Calculated properties

We ran r²SCAN on ordered Rb0.5Na0.5AlC2N4 (P2_12_12) and found that its computed E_g is 3.78 eV.
When SrGdTiVO6 (P2_1) is calculated with HSE06, on the structure from r²SCAN+U, the ε_∞ is 5.04.
We ran strained cells' levels (r²SCAN, without spin-orbit coupling) on Se2S (C2) (temperature: 600, bands: hse06, carriers: electrons, doping: 19) and found that its deformation potential constant E_1 for electrons is 3.8 eV.
We ran PBEsol on Nb2ReB2 (P4/mbm) and found that its computed E_g is 0.00 eV.
We ran r²SCAN on rock-salt MgSe (Fm-3m) and found that its density is 4.20 g/cm3, its decomposition energy (negative if stable) is 14 meV/atom and its cohesive energy (E_coh) is 3.58 eV per atom. Experiment gives MgSe (Fm-3m) a density of 4.21 g/cm³ (rock salt). Experiment gives MgSe (phase not stated) a cohesive energy of 662 kJ/mol, or 3.43 eV per atom (heats of formation).
We ran r²SCAN on CuGaSi2As4 (I-4) and found that its ε_∞ (r2SCAN) is 13.48.
When AlGe (Pmma) is calculated with r²SCAN, the r.m.s. velocity on the Fermi surface is 9.15 10⁵ m/s, the unscreened plasma frequency along a is 6.49 eV, the b-axis plasma frequency is 6.16 eV and the plasma energy along the c direction is 1.78 eV.
When Li5Si2B12 (P2_1/m) (elements: B and Si) is calculated with r²SCAN, the minimum B/Si site-exchange energy is 1.65 eV.
We ran PBEsol on Rh3InBi2 (P6_3/mcm) and found that its phonon-limited resistivity along the most conductive direction at 300 K, including spin-orbit coupling is 11.30 micro-ohm cm, its anisotropy of the resistivity tensor (largest/smallest eigenvalue) with spin-orbit effects is 16.51, its Ziman resistivity ρ_e-ph at T = 77 K with spin-orbit coupling (SOC) is 6.60 micro-ohm cm, its phonon-limited TCR at 300 K with SOC is 0.342 % per K, its Drude relaxation time at 300 K with spin-orbit coupling is 8.8 fs and its PBEsol+SOC intraband plasma frequency is 4.28 eV.
We ran r²SCAN+U on ilmenite-type LiTaO3 and found that its B_0 is 93 GPa. As measured, LiTaO3 (trigonal, R3c) has a bulk modulus of 126.36 GPa (298 K, Hill average of measured adiabatic single-crystal elastic constants).
We ran r²SCAN+U on CrTaO4 (Imma) and found that its volume per atom is 10.8 Å3/atom.
When BeSc4SiS3 (P3m1) is calculated with r²SCAN, the E_f is -1.64 eV per atom.
We ran r²SCAN, at 0 K, by one route on KBiTi2O6 (I4mm) and found that its P_sp is 120.2 μC cm⁻².
We ran r²SCAN on the ordered Sn0.5Ge0.5 (10-14) surface (R-3m) and found that its IP is 4.58 eV.
When InSbSe (Pm) is calculated with HSE06, the computed lowest direct bandgap is 1.67 eV.
When AlRhO3 (C2/m) is calculated with r²SCAN, the lattice contribution to the thermal conductivity at 300 K, maximized over direction (Boltzmann equation, r2SCAN functional) is 92.48 W/mK and the r2SCAN-calculated κ_ph/CLTE at T = 300 K is 17.79 MW/m.